Simulation summary

GGA-PBE predicts that Ru2PbSrO6 (space group I-42m) (biaxial ε_∥ = +2.4%, (100) plane) has a density of electronic states g(E) within roughly 0.2 eV on either side of the Fermi level of 0.477 states/eV per atom, a spin polarization near E_F of -34.33 %, a highest spin magnetic moment among all atomic sites of 1.295 μ_B, an E_strain of 10.45 meV per atom and an average in-plane normal stress (+ tensile, − compressive) of 5.730 GPa.

AM05 predicts that Pb2Ni (space group Pnnm) has a density of electronic states g(E) within roughly 0.2 eV on either side of the Fermi level of 0.586 states/eV per atom.

GGA-PBEsol gives BiSbTe3 (space group R3m) (external pressure of 6 GPa) (remark: doubtful: the k-mesh, or the interpolation on it, may be too coarse) a density of electronic states g(E) within roughly 0.2 eV on either side of the Fermi level of 0.356 states/eV per atom.

GGA-PBEsol predicts that rhombohedral Sb (space group R-3m) (at 3 GPa) (remark: doubtful) has a density of electronic states g(E) within roughly 0.2 eV on either side of the Fermi level of 0.143 states/eV per atom.

WC gives NbZr3C4 (space group R-3m) (biaxial ε_∥ = +2%, (0001) plane) a density of electronic states g(E) within roughly 0.2 eV on either side of the Fermi level of 0.283 states/eV per atom.

r²SCAN predicts that AgCs2PCl6 (space group P4/mmm) (external pressure of 6 GPa) has a density of electronic states g(E) within roughly 0.2 eV on either side of the Fermi level of 0.123 states/eV per atom.

r²SCAN gives CsCl-type RuTi (external pressure of 6 GPa) a density of electronic states g(E) within roughly 0.2 eV on either side of the Fermi level of 0.227 states/eV per atom and an average Fermi velocity of 7.646 10⁵ m/s.

DFT-LDA predicts that body-centered cubic V (external pressure of 20 GPa) has a density of electronic states g(E) within roughly 0.2 eV on either side of the Fermi level of 1.603 states/eV per atom, an average Fermi velocity of 4.378 10⁵ m/s, an orientationally averaged unscreened plasma frequency of 8.991 eV and a ρ_0λ averaged over transport directions of 3.182 10⁻¹⁶ Ω m². Experiment gives V (Im-3m) at ambient pressure a plasma energy of 4.92 eV (from infrared Drude fit, optical).

GGA-PBEsol predicts that MoTi (space group Cmmm) (biaxial ε_∥ = +0.5%, (001) plane) has a density of electronic states g(E) within roughly 0.2 eV on either side of the Fermi level of 1.187 states/eV per atom and an average Fermi velocity of 4.456 10⁵ m/s.

GGA-PBEsol gives InGaSbBi (space group R3m) a density of electronic states g(E) within roughly 0.2 eV on either side of the Fermi level of 0.103 states/eV per atom.

GGA-PBEsol gives Ti2TaZrSi4 (space group Pmmm) a density of electronic states g(E) within roughly 0.2 eV on either side of the Fermi level of 0.533 states/eV per atom.

PW91 predicts that MoW2GeSi5 (space group Cm) (uniaxial [001] strain of +3%) has a density of electronic states g(E) within roughly 0.2 eV on either side of the Fermi level of 0.129 states/eV per atom.